Calculated properties

1. Ge2Si7C in R3m, (11-20) surface, 7.5 Å film: r²SCAN average distance from each atom to its closest neighbor 2.188 angstrom, slab thickness d between the centres of the outermost atoms 6.992 angstrom, minimum atomic pair distance r_min 1.794 angstrom
2. Lu5Ir2 (1 1 0) in C2/c, No. 15, 11.6 Å slab: r²SCAN average distance from each atom to its closest neighbor 2.721 angstrom, slab thickness d between the centres of the outermost atoms 10.73 angstrom, minimum atomic pair distance r_min 2.653 angstrom
3. Nb2WTiO8 (0 1 0) in Cmmm, No. 65, 10.3 Å slab: r²SCAN average distance from each atom to its closest neighbor 1.933 angstrom, slab thickness d between the centres of the outermost atoms 9.460 angstrom, minimum atomic pair distance r_min 1.803 angstrom
4. YbPd2Si (0 1 0) in Pnma, No. 62, 6.9 Å slab: r²SCAN average distance from each atom to its closest neighbor 2.510 angstrom, slab thickness d between the centres of the outermost atoms 5.960 angstrom, minimum atomic pair distance r_min 2.356 angstrom
5. Ba2MgSeO6 (1 1 0) in Fm-3m, No. 225, 11.2 Å slab: HSE06 average distance from each atom to its closest neighbor 2.008 angstrom, slab thickness d between the centres of the outermost atoms 10.76 angstrom, minimum atomic pair distance r_min 1.693 angstrom
6. Ta4Mo (1 0 0) in I4/m, No. 87, 10.9 Å slab: r²SCAN average distance from each atom to its closest neighbor 2.719 angstrom, slab thickness d between the centres of the outermost atoms 9.856 angstrom, minimum atomic pair distance r_min 2.690 angstrom
7. InGa3N2As2 (11-20) in P3m1, No. 156, 7.2 Å slab: PBEsol average distance from each atom to its closest neighbor 2.115 angstrom, slab thickness d between the centres of the outermost atoms 7.023 angstrom, minimum atomic pair distance r_min 1.836 angstrom
8. Mg2Ga in P-62m, (10-10) surface, 14.0 Å film: r²SCAN average distance from each atom to its closest neighbor 2.858 angstrom, slab thickness d between the centres of the outermost atoms 12.44 angstrom, minimum atomic pair distance r_min 2.782 angstrom